Task: estimate the r²SCAN result for SrMg3Zn2 [C2/m].
Answer: cell volume per atom 24.1 A^3/atom

Q: What does r²SCAN give for Y2MgZn2 [P4/mbm]?
A: The density of states at the Fermi level is 0.65 per eV per atom.

Task: estimate the r²SCAN+rVV10 shifted to the HSE06 gap result for hexagonal SnCuLa₃Se₇ [P6₃, hexagonal].
Answer: long-wavelength index of refraction 2.77, electronic dielectric constant 7.67, index of refraction n for 589 nm light 3.06, double refraction at long wavelengths 0.059, birefringence at a wavelength of 589 nm 0.076 and direct absorption onset at α = 1 μm⁻¹ 2.51 eV

Task: estimate the HSE result for rhombohedral Mo₃NaCs₂F₁₂ [R-3m, rhombohedral].
Answer: calculated direct gap E_g^dir 3.92 eV